Calculated properties

optB88-vdW//rev-vdW-DF2 predicts that an adlayer of CH3O on Rh(111) (1.01 nm² cell) (remark: at best metastable in rev-vdW-DF2) has a mean formation energy per adsorbate (11.9 per nm², against CH4(g), H2O(g) and H2(g)) of 1.72 eV.

RPBE//rev-vdW-DF2 predicts that an adlayer of Cp on Si-terminated C49-TiSi2(021) (axes a < c < b) (simulation cell of 1.36 nm² in the surface plane) (remark: not checked against measurements; the surface itself rearranges) has a mean formation energy per adsorbate (3.7 per nm², against CH4(g) and H2(g)) of 7.11 eV.